Calculated properties

When F6LuRb3(010) surface (No. 12) (thickness t = 9.9 Å) is calculated with r2SCAN, the electron affinity (EA) is 1.47 eV.
When AuI6Tl (No. 12) is calculated with PBEsol, the atomic volume is 38.3 Å³ per atom.
When CaMgPt2Al (I-4m2) is calculated with r2SCAN, the formation energy per atom is -0.97 eV/atom.
When a film with its surfaces parallel to the (100) planes of AlZnZr2 (film thickness ca. 11 Å, Miller indices {110} in the underlying tetragonal lattice, In substitution at the outermost Al positions) is calculated with PBEsol, the workfunction is 3.92 eV.
When Pd13Rh2(010) surface (No. 2) (thickness t = 11.6 Å) is calculated with PBEsol, the magnetic moment is 0.00 Bohr magnetons per atom.
We ran BEEF-vdW on a neutral silver-on-chromium antisite in AgCl6CrRb2 (No. 225) (40-atom supercell, referenced to the pure elements) (remark: doubtful: it includes the strain energy of another functional's geometry) and found that its E_form is 3.44 eV.
When Al3As2P (No. 186) is calculated with r2SCAN, the calculated band-gap energy is 2.03 eV.
When Al4Ir5Zn(101) surface (No. 123) (thickness t = 11.7 Å) is calculated with rev-vdW-DF2, the mean density of states in a window of roughly ±0.2 eV centred on EF is 0.333 states/eV per atom.
We ran vdW-DF3-opt2 on Al3CoHf3Ni2 (No. 189) and found that its mean density of states in a window of roughly ±0.4 eV centred on EF is 0.643 states/eV per atom.
We ran PET-OMAD-S (machine-learned potential) on ordered InP0.2As0.2Sb0.6(010) surface (No. 44) (thickness t = 4.5 Å) and found that its specific surface energy is 0.41 J/m^2.
We ran HISS on La5Ru2Zn (No. 69) and found that its mean density of states in a window of roughly ±0.4 eV centred on EF is 0.741 states/eV per atom.
We ran HSE06 on CuGaNSr(100) surface (No. 129) (thickness t = 3.7 Å) (remark: doubtful: it includes the strain energy of another functional's geometry) and found that its specific surface energy is 0.84 J/m^2.
We ran HSE06 on ordered Ba0.5Sr0.5Te(11-20) surface (No. 160) (thickness t = 11.7 Å) and found that its average nearest-neighbor distance ⟨dNN⟩ is 3.272 angstrom, its film thickness (nucleus to nucleus) is 9.529 angstrom and its minimum atomic pair distance r_min is 3.175 angstrom.
We ran PBEsol on AuLa2Mg4Pd (No. 38) and found that its mean density of states in a window of roughly ±0.4 eV centred on EF is 0.617 states/eV per atom.
When a neutral ruthenium-on-cobalt antisite (site 2 of 2) in Co3RuSi4 (No. 123) (periodic cell with 32 atoms) is calculated with PBEsol, the mean density of states in a window of roughly ±0.4 eV centred on EF is 0.644 states/eV per atom.
We ran BEEF-vdW on ordered AlP0.5Sb0.5(11-20) surface (No. 160) (thickness t = 8.2 Å) and found that its calculated band-gap energy is 1.02 eV.
When Ag2O4SiZn(100) surface (No. 82) (thickness t = 7.4 Å) is calculated with MS0 (remark: doubtful: it includes the strain energy of another functional's geometry), the specific surface energy is 0.85 J/m^2.
We ran r2SCAN on AsCs2Ga2OP (No. 8) and found that its elastic-constant Debye temperature TD is 236.0 K.
When NbSnS2Se2 (P-3m1) is calculated with optB88-vdW, the mean density of states in a window of roughly ±0.4 eV centred on EF is 0.328 states/eV per atom.
We ran rMS-RPBEl on Al2Ga2Mg(100) surface (No. 139) (thickness t = 4.1 Å) (remark: doubtful) and found that its mean density of states in a window of roughly ±0.2 eV centred on EF is 0.387 states/eV per atom.
When Al2Ni2PtRu(110) surface (No. 99) (thickness t = 5.9 Å) is calculated with r2SCAN, the mean density of states in a window of roughly ±0.2 eV centred on EF is 0.929 states/eV per atom.
When a film with its surfaces parallel to the (110) planes of MgScZr2 (around 9 Å in thickness) is calculated with HISS+SOC, the mean density of states in a window of roughly ±0.2 eV centred on EF is 0.999 states/eV per atom.
We ran LDA on a sulfur dopant on an arsenic site in AsCuTe3 (No. 4) (1 in every 8 substituted) and found that its calculated HOMO-LUMO gap is 0.000 eV.
When Pd6BC (P312) is calculated with LDA (remark: doubtful: it includes the strain energy of another functional's geometry), the formation energy per atom is -0.02 eV/atom.
We ran r2SCAN+D3(BJ)-ATM+SOC on a sheet of InS (R-3m) (2 layers) and found that its energy of cleavage is 0.23 J/m^2.
We ran HSE06 on an aluminum dopant on a tin site (next to 4 S and 2 Se) in ordered PbSnS1.5Se0.5 (No. 6) (1 in every 8 substituted) and found that its calculated max. energy gap near EF is 0.293 eV and its calculated HOMO-LUMO gap is 0.000 eV.
When a neutral copper-on-platinum antisite in AlCu2Pt (No. 12) (periodic cell with 36 atoms) is calculated with r2SCAN, the average outward movement of the atoms coordinating the defect site is -0.050 angstrom and the maximum change in position of a host atom is 0.175 angstrom.
We ran r2SCAN+SOC on a neutral hafnium-on-titanium antisite (site 2 of 2) in ordered Hf0.25Ti0.75MoC2 (No. 10) (periodic cell with 32 atoms) and found that its mean density of states in a window of roughly ±0.4 eV centred on EF is 0.314 states/eV per atom.
We ran HSE06 on Mn3Rh(111) surface (No. 221) (thickness t = 8.2 Å) (remark: doubtful: it includes the strain energy of another functional's geometry) and found that its specific surface energy is 2.38 J/m^2.
When Sn substituting for Si in TiSi2 (P3212) (1 in 18) is calculated with SOGGA, the mean density of states in a window of roughly ±0.4 eV centred on EF is 0.413 states/eV per atom.
When Nb substituting for Ti in a sheet of TiS2 (1 in 12) is calculated with HSE06, the workfunction is 5.52 eV.
We ran PBEsol on AuBiCuIn(11-20) surface (No. 156) (thickness t = 6.5 Å) and found that its workfunction is 4.47 eV.